First-principles data

crystal & symmetry & case & method & remark & ΔHf [eV per atom] & experimental value \\
\hline
Sc3Ga5BAl3N12 & No. 157 & - & optB86b-vdW & doubtful: it includes the strain energy of another functional's geometry & -1.09 & - \\
RuPtGeSi & No. 4 & - & r2SCAN meta-GGA & - & -0.38 & - \\
AlGaF6 & R-3 & - & DFT (PBE) & - & -3.06 & - \\
SnSiGe2S4Se4 & No. 6 & - & PBE+D3(BJ) & - & -0.33 & - \\
thallium arsenic selenide & No. 160 & - & MACE-MPA-0 (machine-learned potential) & - & -0.33 & - \\
MgNi2Ga & No. 225 & - & r2SCAN meta-GGA & - & -0.33 & - \\
WReSe4 & No. 8 & - & PBE+rVV10L & doubtful: it includes the strain energy of another functional's geometry & -0.32 & - \\
K6Si2O7 & No. 14 & - & SevenNet-l3i5+D3(BJ) (machine-learned potential) & - & -2.29 & - \\
HfSeTe & P3m1 & sheet, 1 layer & PBE+D3(BJ) & - & -0.95 & - \\
VMoCo2Ni2 & No. 5 & - & revPBE & - & -0.06 & - \\
AlCu & R-3m & - & DFT (PBEsol) & - & -0.12 & AlCu (C2/m): formation enthalpy = -9.8 kcal/mol (298 K) \\
GeHf2O6 & No. 5 & - & PW91 & doubtful: it includes the strain energy of another functional's geometry & -2.73 & - \\